Computed values

formula  space group  system  functional  result  measured
NaBeP  P6̄m2  -  HSE06 hybrid DFT  computed VBM–CBM gap 1.25 eV  -
K2MnP  P4/nmm  -  r2SCAN meta-GGA  formation energy from the elements -0.48 eV/atom  -
ZnBeVN₃  Cc  -  G₀W₀@r2SCAN  minimum over k of E_c(k) − E_v(k) in r2SCAN-based G0W0 2.92 eV; G₀W₀/r²SCAN gap difference E_g(direct) − E_g(fundamental) 0.38 eV  -
BaZn₄Ge₄  I4/m  -  r2SCAN meta-GGA  formation energy from the elements -0.07 eV/atom  -
TaO₂Br  Cmcm  -  r2SCAN+rVV10  formation energy from the elements -2.53 eV/atom  -
RbBiF₄  P3̄m1  -  HSE06 hybrid DFT  cell volume per atom 18.6 Å^3/atom  -
Rb₂NaBiF₆  Fm3̄m  -  DFT (PBE)  B_0 31 GPa  -
Zn₂NI  I4̄2d  -  r2SCAN meta-GGA  magnetic moment per atom 0.00 μB/atom  -
Sr₂OsO₅  C2/c  -  a study of an altermagnet's splitting in HSE06 (with r2SCAN's k-mesh correction)  average altermagnetic splitting ⟨ΔE⟩ from HSE06 0.020 eV  -
La₃Rh₄Ge₄  Immm  -  r2SCAN meta-GGA  cell volume per atom 20.5 Å^3/atom  -
AgGdGe₂Te₄  P4/mmm  -  a learned potential, on a structure that the potential relaxed and DFT didn't  volume after relaxation with a machine-learning interatomic potential instead of DFT 27.46 Å^3/atom; MLFF formation energy E_form of the MLFF-optimised structure without DFT re-optimisation -0.469 eV/atom; ΔE_MLIP vs. competing phases (MLIP-relaxed, not DFT-relaxed) 95 meV per atom  -
ThCo₂As₂  I4/mmm  -  r2SCAN meta-GGA  maximum atomic magnetic moment μ_max 1.15 μ_B; volume magnetization μ_0M 0.00 T; magnitude of the spin polarization at the Fermi level 0.0 %; min(E_non-FM) − E_FM -29.9 meV per magnetic atom  -
PbRuO3  Imma  double counting: following, kelvin: 600  PBEsol+DMFT at 600 K, paramagnetic  paramagnetic DMFT band gap 0.0 eV; DMFT mass enhancement 2.1; electronic specific heat coefficient γ per formula unit from dynamical mean-field theory 27.1 mJ/(mol K²); largest long-lived local moment along one axis in paramagnetic DMFT 1.0 μ_B; maximum DMFT instantaneous local moment √⟨m_z²⟩ 1.75 μ_B  -
Na3Ni2AlO6  C2  -  r2SCAN+U  crystallographic density D_x 4.44 g/cm3; signed distance to the hull of all other phases (positive above) 7 meV per atom  -
Li3Mn2Sn2  P4mm  -  r2SCAN meta-GGA  computed VBM–CBM gap 0.00 eV  -
RbZn₄P₃  P4/mmm  -  LAK  crystallographic density D_x 4.29 g/cm3; signed distance to the hull of all other phases (positive above) -11 meV per atom  -
Zr₂Al  I4/mmm  -  DFT (PBE)  crystallographic density D_x 5.57 g/cm3; signed distance to the hull of all other phases (positive above) 92 meV per atom; energy of cohesion 5.56 eV/atom; electronic DOS g(E_F) 0.86 per eV per atom  Zr2Al (phase not stated): density = 5.654 g/cm³ (X-ray density)
H₃IO₂  P1  -  r2SCAN+D4  formation energy from the elements -0.74 eV/atom  -
K₂SnSe₂  Pnma  -  r2SCAN meta-GGA  crystallographic density D_x 3.41 g/cm3; signed distance to the hull of all other phases (positive above) 29 meV per atom; energy of cohesion 3.08 eV/atom  -
LiNiScV₂O₈  Cm  element: Li  r2SCAN+U  average Li binding energy 4.67 eV/atom; average potential vs. Li metal for complete Li removal 4.67 V; (V_filled − V_empty)/V_empty for Li insertion 4.8 %; ΔE vs. competing phases (all Li extracted) 78 meV per atom; average voltage for complete lithium deintercalation 4.67 V  -
ZrVF₆  Fm3̄m  bands: r2scan  r2SCAN meta-GGA  energy width W of the d bands nearest the Fermi level 0.42 eV; magnitude of the largest tight-binding hopping matrix element of the frontier d bands 0.053 eV; on-site energy spread within the frontier d manifold 0.00 eV  -
YCo₃Si  P4mm  NM calculation  r2SCAN meta-GGA  formation energy from the elements -0.18 eV/atom  -
ThRe₃C₂  P6/mmm  -  r2SCAN meta-GGA  magnetic moment per atom 0.00 μB/atom  -
famatinite Cu₃SbS₄  I4̄2m  -  HSE06 hybrid DFT  computed VBM–CBM gap 0.42 eV  band gap = 0.74 eV (famatinite, 298 K)